r2SCAN meta-GGA run on Ba2Zn2Se3S (C2/m) finished: formation enthalpy = -1.53 eV per atom
r2SCAN meta-GGA run on Ta3In2S6 (R32) finished: formation enthalpy = -1.07 eV per atom
DFT-LDA run on MoPt2Se6 (C2/m) (remark: doubtful: it includes the strain energy of another functional's geometry) finished: formation enthalpy = -0.23 eV per atom
N12 run on IrCuAl2 (Cmme) finished: formation enthalpy = -0.67 eV per atom
AM05 run on MnCoPtNi (Pmmm) finished: formation enthalpy = -0.12 eV per atom
WC run on ordered Cd0.25Hg0.5Zn0.25Te (I-4) (remark: doubtful: it includes the strain energy of another functional's geometry) finished: formation enthalpy = -0.19 eV per atom
PET-OMat-S (machine-learned potential) run on La3Fe2Ge2 (Immm) finished: formation enthalpy = -0.43 eV per atom
BLYP run on YInPt2O7 (Imma) (remark: doubtful: it includes the strain energy of another functional's geometry) finished: formation enthalpy = -1.71 eV per atom
rev-vdW-DF2 run on Nb2TiSe6 (C2/m) (remark: doubtful: it includes the strain energy of another functional's geometry) finished: formation enthalpy = -0.94 eV per atom
GAM run on RuPt2AgAl4 (R-3m) (remark: doubtful: it includes the strain energy of another functional's geometry) finished: formation enthalpy = -0.61 eV per atom
MACE-MPA-0 (machine-learned potential) run on Rb2Li2ZrS4 (C2) finished: formation enthalpy = -1.29 eV per atom
AM05 run on LiLaPt2Al2 (P-3m1) (remark: doubtful: it includes the strain energy of another functional's geometry) finished: formation enthalpy = -0.88 eV per atom
GGA-PBEsol run on Ag5Te2Cl (C2/m) (remark: doubtful: it relaxed to a cell whose proportions differ from the given one's by over 8%) finished: formation enthalpy = -0.07 eV per atom
r2SCAN meta-GGA run on YSc4InN6 (P2/m) finished: formation enthalpy = -1.77 eV per atom
r2SCAN-L run on TiNi2Pt (P4/mmm) (remark: doubtful: it includes the strain energy of another functional's geometry) finished: formation enthalpy = -0.62 eV per atom
GGA-PBEsol run on NbMnPtAl (F-43m) finished: formation enthalpy = -0.39 eV per atom
GGA-PBEsol run on SnC (P-6m2) finished: formation enthalpy = 1.55 eV per atom
GGA-PBEsol run on Sr2NiO2Cl2 (I4/mmm), spins ferromagnetic finished: formation enthalpy = -2.17 eV per atom
SevenNet-l3i5+D3(BJ) (machine-learned potential) run on Li2Bi2O2SSe (P4mm) finished: formation enthalpy = -1.20 eV per atom
vdW-DF2 run on La3Pt2N3P2 (I4/mmm) (remark: doubtful: it includes the strain energy of another functional's geometry) finished: formation enthalpy = -1.09 eV per atom
r2SCAN meta-GGA run on ordered Ga0.625Al0.375Sb (Amm2) finished: formation enthalpy = -0.24 eV per atom
r2SCAN+rVV10 run on Mo5SSe4Te5 (P3m1) finished: formation enthalpy = -0.31 eV per atom
BEEF-vdW run on RuIrAg3Al5 (Cm) (remark: doubtful: it includes the strain energy of another functional's geometry) finished: formation enthalpy = -0.24 eV per atom
GGA-PBEsol run on Heusler MnPd2Sn finished: formation enthalpy = -0.39 eV per atom
r2SCAN meta-GGA run on Na2ZnSiSe4 (I-4) finished: formation enthalpy = -0.96 eV per atom
PET-OMat-S (machine-learned potential) run on NiRhAl4 (P3m1) finished: formation enthalpy = -0.40 eV per atom
OFR2 run on WMoSTe3 (P3m1) (remark: doubtful: it includes the strain energy of another functional's geometry) finished: formation enthalpy = -0.34 eV per atom
SevenNet-l3i5 (machine-learned potential) run on BaTaO3 (P6_3/mmc) finished: formation enthalpy = -2.82 eV per atom
MACE-MPA-0 (machine-learned potential) run on Ta3CdN (Cmcm) finished: formation enthalpy = -0.32 eV per atom
PET-OMat-S (machine-learned potential) run on Pd2Co3In3 (P-62m) finished: formation enthalpy = 0.04 eV per atom
vdW-DF run on LaNiPtSn2 (P4/nmm) (remark: doubtful: it includes the strain energy of another functional's geometry) finished: formation enthalpy = -0.57 eV per atom
PET-MAD-S 1.6 (machine-learned potential) run on ordered LaIr2Ge0.5Sn1.5 (P-4m2) finished: formation enthalpy = -0.68 eV per atom